First-principles data

crystal, symmetry, system, theory, remark, result, experiment
MgRhSi2(010) slab, "Cmcm, #63", 13.4 Å film, LDA, doubtful: it includes the strain energy of another functional's geometry, surface energy per unit area 1.4 J m⁻², -
YNi2Al3, "P6/mmm, #191", "silicon at the aluminum position (site 1 of 2), 1 in 18", r2SCAN, -, energy of substitution 0.0 eV, -
Rh7Pt2(0001) slab, "P-31m, #162", 19.8 Å film, PET-MAD-S 1.6 (machine-learned potential), -, surface energy per unit area 2.4 J m⁻², -
Y8C3N, "R-3m, #166", "hafnium at the yttrium position (next to 2 C and 1 N), 3.12% Hf", r2SCAN, -, a-axis length 7.157 Å; c-axis lattice parameter 18.09 Å; mean dopant–neighbour distance over the 3 closest atoms 2.208 Å; ΔV/V (per-atom volumes) -1.034 %, -
Ba4SrInAl5, "P-6m2, #187", "potassium at the barium position (14-fold site), 1 in 12", r2SCAN, -, DOS near E_F (about ±0.4 eV) 0.615 states/eV per atom, -
willemite-type Zn2GeO4, -, "neutral oxygen monovacancy (site 2 of 4), 42-atom cell", DSH, -, theoretical maximum gap around the Fermi energy 4.935 eV; theoretical occupied-unoccupied gap 4.935 eV, undoped Zn2GeO4 (R-3): band gap = 4.68 eV
Mn2ZnO6(10-11) slab, "P-31m, #162", 11.9 Å film, HSE06, -, max. atomic spin moment m_s 2.611 Bohr magnetons, -
Fr2WF6, "Fm-3m, #225", "niobium at the tungsten position, 1 in 4", PBEsol, -, DOS near E_F (about ±0.4 eV) 0.928 states/eV per atom, -
PtSeTe, "P-3m1, #164", "2D sheet, 1 layer", LDA, -, electron work function 5.2 eV, -
Hf2ZrFe9, R-3m, "neutral Fe vacancy (site 2 of 3), 36-atom cell", PBEsol+DMFT, -, largest paramagnetic-state d-shell local moment at long times 1.094 Bohr magnetons; maximum equal-time d-shell moment 2.052 Bohr magnetons, -
VCrFe4Pt18, "I4/mmm, #139", -, PET-OMat-S (machine-learned potential), not the ground state, polycrystalline transverse sound velocity 2.157 km s⁻¹; θ_D from elastic constants 292.2 K, -
Fe14CoPt, "Pm-3m, #221", "neutral iron monovacancy (site 1 of 3), 32-atom cell", PBEsol+DMFT, -, largest paramagnetic-state d-shell local moment at long times 2.275 Bohr magnetons; maximum equal-time d-shell moment 2.624 Bohr magnetons, -